Calculated properties

| formula | case | functional | remark | result |
|---|---|---|---|---|
| gaseous CHF3 | name: trifluoromethane | G0W0@ωB97X-D3(BJ)//ωB97X-D3(BJ) | - | binding energy of occupied level 1 counted down from the HOMO, degenerate levels counted once 15.0 eV; binding energy of occupied level 2 counted down from the HOMO, degenerate levels counted once 15.6 eV; binding energy of occupied level 3 counted down from the HOMO, degenerate levels counted once 16.2 eV; binding energy of occupied level 4 counted down from the HOMO, degenerate levels counted once 17.3 eV |
| gaseous SiHBr3 | name: tribromosilane | G0W0@ωB97X-D3(BJ)//ωB97X-D3(BJ) | - | binding energy of occupied level 1 counted down from the HOMO, degenerate levels counted once 10.9 eV; binding energy of occupied level 2 counted down from the HOMO, degenerate levels counted once 11.3 eV; binding energy of occupied level 3 counted down from the HOMO, degenerate levels counted once 11.8 eV; binding energy of occupied level 4 counted down from the HOMO, degenerate levels counted once 13.7 eV; binding energy of occupied level 5 counted down from the HOMO, degenerate levels counted once 14.2 eV; binding energy of occupied level 6 counted down from the HOMO, degenerate levels counted once 17.9 eV |
| gaseous SnMe3(NHMe) | name: trimethyl(methylamido)tin | G0W0@ωB97X-D3(BJ)//ωB97X-D3(BJ) | - | binding energy of occupied level 1 counted down from the HOMO, degenerate levels counted once 8.5 eV |
| gaseous GeH2MeCl | name: chloro(methyl)germane | G0W0@ωB97X-D3(BJ)//ωB97X-D3(BJ) | - | binding energy of occupied level 1 counted down from the HOMO, degenerate levels counted once 11.1 eV; binding energy of occupied level 2 counted down from the HOMO, degenerate levels counted once 11.3 eV; binding energy of occupied level 3 counted down from the HOMO, degenerate levels counted once 12.5 eV; binding energy of occupied level 4 counted down from the HOMO, degenerate levels counted once 12.9 eV; binding energy of occupied level 5 counted down from the HOMO, degenerate levels counted once 13.0 eV; binding energy of occupied level 6 counted down from the HOMO, degenerate levels counted once 15.0 eV |
| gaseous Ru(CO)2(PF3) | name: dicarbonyl(trifluorophosphine)ruthenium | G0W0@ωB97X-D3(BJ)//ωB97X-D3(BJ) | not checked against measurements | binding energy of occupied level 1 counted down from the HOMO, degenerate levels counted once 7.9 eV; binding energy of occupied level 2 counted down from the HOMO, degenerate levels counted once 8.5 eV; binding energy of occupied level 3 counted down from the HOMO, degenerate levels counted once 9.1 eV; binding energy of occupied level 4 counted down from the HOMO, degenerate levels counted once 10.2 eV; binding energy of occupied level 5 counted down from the HOMO, degenerate levels counted once 13.4 eV; binding energy of occupied level 6 counted down from the HOMO, degenerate levels counted once 14.5 eV |
| gaseous BF3(NHMe2) | name: (dimethylamine)trifluoroboron | G0W0@ωB97X-D3(BJ)//ωB97X-D3(BJ) | - | binding energy of occupied level 1 counted down from the HOMO, degenerate levels counted once 12.7 eV; binding energy of occupied level 2 counted down from the HOMO, degenerate levels counted once 13.6 eV; binding energy of occupied level 3 counted down from the HOMO, degenerate levels counted once 14.1 eV; binding energy of occupied level 4 counted down from the HOMO, degenerate levels counted once 14.7 eV; binding energy of occupied level 5 counted down from the HOMO, degenerate levels counted once 14.7 eV; binding energy of occupied level 6 counted down from the HOMO, degenerate levels counted once 14.9 eV |
| gaseous GaCl2(OPh) | name: dichloro(phenoxo)gallium | G0W0@ωB97X-D3(BJ)//ωB97X-D3(BJ) | - | binding energy of occupied level 1 counted down from the HOMO, degenerate levels counted once 8.8 eV |
| gaseous AlCl2(OtBu) | name: (tert-butoxo)dichloroaluminium | G0W0@ωB97X-D3(BJ)//ωB97X-D3(BJ) | - | binding energy of occupied level 1 counted down from the HOMO, degenerate levels counted once 10.9 eV |
| gaseous BH(NH3) | name: amminehydridoboron | G0W0@ωB97X-D3(BJ)//ωB97X-D3(BJ) | a ground state's spin is unsure | binding energy of occupied level 1 counted down from the HOMO, degenerate levels counted once 6.6 eV; binding energy of occupied level 2 counted down from the HOMO, degenerate levels counted once 12.7 eV; binding energy of occupied level 3 counted down from the HOMO, degenerate levels counted once 17.5 eV; binding energy of occupied level 4 counted down from the HOMO, degenerate levels counted once 19.2 eV |
| gaseous VCp | name: (cyclopentadienyl)vanadium | G0W0@ωB97X-D3(BJ)//ωB97X-D3(BJ) | not checked against measurements | binding energy of occupied level 1 counted down from the HOMO, degenerate levels counted once 5.9 eV; binding energy of occupied level 2 counted down from the HOMO, degenerate levels counted once 8.1 eV; binding energy of occupied level 3 counted down from the HOMO, degenerate levels counted once 8.7 eV; binding energy of occupied level 4 counted down from the HOMO, degenerate levels counted once 9.4 eV; binding energy of occupied level 5 counted down from the HOMO, degenerate levels counted once 9.6 eV; binding energy of occupied level 6 counted down from the HOMO, degenerate levels counted once 13.5 eV |
| gaseous MoBr3 | name: molybdenum tribromide | G0W0@ωB97X-D3(BJ)//ωB97X-D3(BJ) | not checked against measurements | binding energy of occupied level 1 counted down from the HOMO, degenerate levels counted once 9.0 eV; binding energy of occupied level 2 counted down from the HOMO, degenerate levels counted once 9.7 eV; binding energy of occupied level 3 counted down from the HOMO, degenerate levels counted once 10.9 eV; binding energy of occupied level 4 counted down from the HOMO, degenerate levels counted once 11.3 eV; binding energy of occupied level 5 counted down from the HOMO, degenerate levels counted once 11.6 eV; binding energy of occupied level 6 counted down from the HOMO, degenerate levels counted once 12.3 eV |
| gaseous GeH2(NCMe) | name: (acetonitrile)dihydridogermanium | G0W0@ωB97X-D3(BJ)//ωB97X-D3(BJ) | - | binding energy of occupied level 1 counted down from the HOMO, degenerate levels counted once 7.7 eV; binding energy of occupied level 2 counted down from the HOMO, degenerate levels counted once 10.2 eV; binding energy of occupied level 3 counted down from the HOMO, degenerate levels counted once 13.8 eV; binding energy of occupied level 4 counted down from the HOMO, degenerate levels counted once 13.8 eV; binding energy of occupied level 5 counted down from the HOMO, degenerate levels counted once 17.1 eV; binding energy of occupied level 6 counted down from the HOMO, degenerate levels counted once 17.4 eV |
| gaseous ScCl3(NH3) | name: amminetrichloroscandium | G0W0@ωB97X-D3(BJ)//ωB97X-D3(BJ) | not checked against measurements | binding energy of occupied level 1 counted down from the HOMO, degenerate levels counted once 11.2 eV; binding energy of occupied level 2 counted down from the HOMO, degenerate levels counted once 11.7 eV; binding energy of occupied level 3 counted down from the HOMO, degenerate levels counted once 12.2 eV; binding energy of occupied level 4 counted down from the HOMO, degenerate levels counted once 12.7 eV; binding energy of occupied level 5 counted down from the HOMO, degenerate levels counted once 14.6 eV; binding energy of occupied level 6 counted down from the HOMO, degenerate levels counted once 19.2 eV |
| gaseous SiH2(OH)2 | name: dihydroxysilane | G0W0@ωB97X-D3(BJ)//ωB97X-D3(BJ) | - | binding energy of occupied level 1 counted down from the HOMO, degenerate levels counted once 12.0 eV; binding energy of occupied level 2 counted down from the HOMO, degenerate levels counted once 12.4 eV; binding energy of occupied level 3 counted down from the HOMO, degenerate levels counted once 12.7 eV; binding energy of occupied level 4 counted down from the HOMO, degenerate levels counted once 14.4 eV; binding energy of occupied level 5 counted down from the HOMO, degenerate levels counted once 14.5 eV; binding energy of occupied level 6 counted down from the HOMO, degenerate levels counted once 15.4 eV |
| gaseous TiCl4(AsH3) | name: (arsine)tetrachlorotitanium | G0W0@ωB97X-D3(BJ)//ωB97X-D3(BJ) | not checked against measurements | binding energy of occupied level 1 counted down from the HOMO, degenerate levels counted once 10.2 eV; binding energy of occupied level 2 counted down from the HOMO, degenerate levels counted once 11.2 eV; binding energy of occupied level 3 counted down from the HOMO, degenerate levels counted once 11.6 eV; binding energy of occupied level 4 counted down from the HOMO, degenerate levels counted once 12.4 eV; binding energy of occupied level 5 counted down from the HOMO, degenerate levels counted once 12.8 eV; binding energy of occupied level 6 counted down from the HOMO, degenerate levels counted once 13.1 eV |
| gaseous InHBr | name: bromohydridoindium | G0W0@ωB97X-D3(BJ)//ωB97X-D3(BJ) | not checked against measurements | binding energy of occupied level 1 counted down from the HOMO, degenerate levels counted once 8.3 eV; binding energy of occupied level 2 counted down from the HOMO, degenerate levels counted once 10.5 eV; binding energy of occupied level 3 counted down from the HOMO, degenerate levels counted once 10.8 eV; binding energy of occupied level 4 counted down from the HOMO, degenerate levels counted once 11.6 eV; binding energy of occupied level 5 counted down from the HOMO, degenerate levels counted once 13.7 eV; binding energy of occupied level 6 counted down from the HOMO, degenerate levels counted once 14.4 eV |
| gaseous TiF2(NH3) | name: amminedifluorotitanium | G0W0@ωB97X-D3(BJ)//ωB97X-D3(BJ) | not checked against measurements | binding energy of occupied level 1 counted down from the HOMO, degenerate levels counted once 6.3 eV; binding energy of occupied level 2 counted down from the HOMO, degenerate levels counted once 6.9 eV; binding energy of occupied level 3 counted down from the HOMO, degenerate levels counted once 13.2 eV; binding energy of occupied level 4 counted down from the HOMO, degenerate levels counted once 13.5 eV; binding energy of occupied level 5 counted down from the HOMO, degenerate levels counted once 14.1 eV; binding energy of occupied level 6 counted down from the HOMO, degenerate levels counted once 14.4 eV |
| gaseous GeMe3(SiMe3) | name: trimethyl(trimethylsilyl)germane | G0W0@ωB97X-D3(BJ)//ωB97X-D3(BJ) | - | binding energy of occupied level 1 counted down from the HOMO, degenerate levels counted once 8.9 eV; binding energy of occupied level 2 counted down from the HOMO, degenerate levels counted once 10.3 eV; binding energy of occupied level 3 counted down from the HOMO, degenerate levels counted once 11.0 eV; binding energy of occupied level 4 counted down from the HOMO, degenerate levels counted once 13.5 eV; binding energy of occupied level 5 counted down from the HOMO, degenerate levels counted once 13.8 eV; binding energy of occupied level 6 counted down from the HOMO, degenerate levels counted once 14.2 eV |
| gaseous GaMe2(OSiH3) | name: dimethyl(siloxo)gallium | G0W0@ωB97X-D3(BJ)//ωB97X-D3(BJ) | - | binding energy of occupied level 1 counted down from the HOMO, degenerate levels counted once 10.2 eV |
| gaseous ZrCp2 | name: bis(cyclopentadienyl)zirconium | G0W0@ωB97X-D3(BJ)//ωB97X-D3(BJ) | not checked against measurements | binding energy of occupied level 1 counted down from the HOMO, degenerate levels counted once 5.3 eV; binding energy of occupied level 2 counted down from the HOMO, degenerate levels counted once 8.3 eV; binding energy of occupied level 3 counted down from the HOMO, degenerate levels counted once 8.6 eV; binding energy of occupied level 4 counted down from the HOMO, degenerate levels counted once 8.9 eV; binding energy of occupied level 5 counted down from the HOMO, degenerate levels counted once 9.1 eV; binding energy of occupied level 6 counted down from the HOMO, degenerate levels counted once 12.4 eV |
| gaseous InBr3(thf) | name: tribromo(tetrahydrofuran)indium | G0W0@ωB97X-D3(BJ)//ωB97X-D3(BJ) | - | binding energy of occupied level 1 counted down from the HOMO, degenerate levels counted once 10.4 eV |
| gaseous Cu(acac)(SMe2) | name: (acetylacetonato)(dimethyl sulfide)copper | G0W0@ωB97X-D3(BJ)//ωB97X-D3(BJ) | not checked against measurements | binding energy of occupied level 1 counted down from the HOMO, degenerate levels counted once 7.3 eV; binding energy of occupied level 2 counted down from the HOMO, degenerate levels counted once 7.8 eV; binding energy of occupied level 3 counted down from the HOMO, degenerate levels counted once 8.0 eV; binding energy of occupied level 4 counted down from the HOMO, degenerate levels counted once 8.6 eV; binding energy of occupied level 5 counted down from the HOMO, degenerate levels counted once 8.7 eV; binding energy of occupied level 6 counted down from the HOMO, degenerate levels counted once 9.8 eV |
| gaseous SnHCl3 | name: trichlorohydridotin | G0W0@ωB97X-D3(BJ)//ωB97X-D3(BJ) | - | binding energy of occupied level 1 counted down from the HOMO, degenerate levels counted once 12.2 eV |
| gaseous C5F10O | name: perfluoro(3-methyl-2-butanone) | G0W0@ωB97X-D3(BJ)//ωB97X-D3(BJ) | - | binding energy of occupied level 1 counted down from the HOMO, degenerate levels counted once 12.1 eV; binding energy of occupied level 2 counted down from the HOMO, degenerate levels counted once 14.2 eV; binding energy of occupied level 3 counted down from the HOMO, degenerate levels counted once 15.5 eV; binding energy of occupied level 4 counted down from the HOMO, degenerate levels counted once 16.1 eV; binding energy of occupied level 5 counted down from the HOMO, degenerate levels counted once 16.5 eV; binding energy of occupied level 6 counted down from the HOMO, degenerate levels counted once 16.9 eV |